DFT results

Q: What does r2SCAN give for YRh7 (Fm-3m)?
A: The reflectance (λ = 450 nm) is 70 %, the reflectance (λ = 550 nm) is 76 %, the reflectance (λ = 633 nm) is 79 % and the reflectance (λ = 650 nm) is 79 %.

Task: estimate the r2SCAN result for Au3In2Sn2 (C2/m).
Answer: reflectance (λ = 450 nm) 76 %, reflectance (λ = 550 nm) 73 %, reflectance (λ = 633 nm) 72 % and reflectance (λ = 650 nm) 71 %

Q: What does r2SCAN give for Zr4RhBi2 (I4/mcm)?
A: The reflectance (λ = 450 nm) is 43 %, the reflectance (λ = 550 nm) is 46 %, the reflectance (λ = 633 nm) is 50 % and the reflectance (λ = 650 nm) is 50 %.

Task: estimate the r2SCAN result for Ba5Pt2Zn5 (C2/m).
Answer: reflectance (λ = 450 nm) 41 %, reflectance (λ = 550 nm) 49 %, reflectance (λ = 633 nm) 58 % and reflectance (λ = 650 nm) 59 %